First-principles data

Q: What does r²SCAN give for L12-ordered CuAu₃ (NSP calculation)?
A: The formation energy is -0.02 eV per atom.
Measurements on CuAu3 (phase not stated) find a formation enthalpy of -16.1 kJ/mol (298 K).

Task: estimate the r²SCAN result for NbNiPt (space group Ama2) (NSP calculation).
Answer: formation energy -0.51 eV per atom

Task: estimate the GGA-PBE result for NbVC₂ (space group R3̄m).
Answer: formation energy -0.45 eV per atom

Task: estimate the r2SCAN+U result for CoAsO₄ (space group Pmn2₁).
Answer: formation energy -1.20 eV per atom

Task: estimate the r2SCAN+U result for Ruddlesden–Popper La₄Co₃O₁₀ (space group P2₁/c).
Answer: formation energy -2.76 eV per atom

Q: What does r²SCAN give for EuRh2P2 (space group I4/mmm)?
A: The formation energy is -1.10 eV per atom.

Q: What does r2SCAN+U give for Ca₂FeO₃Cl (space group P4/nmm)?
A: The formation energy is -2.63 eV per atom.

Q: What does r2SCAN+rVV10 give for PtSnBr₆ (space group R3)?
A: The formation energy is -0.52 eV per atom.

Q: What does r²SCAN give for Na₂Mn₅F₁₂ (space group P1)?
A: The formation energy is -2.87 eV per atom.

Q: What does r²SCAN give for MnSb2O6 (space group P42/mnm)?
A: The formation energy is -1.68 eV per atom.

Task: estimate the r²SCAN result for NaBiCu₂F₈ (space group I422).
Answer: formation energy -2.31 eV per atom

Q: What does r²SCAN give for TaNCl (space group Pmmn)?
A: The formation energy is -1.37 eV per atom.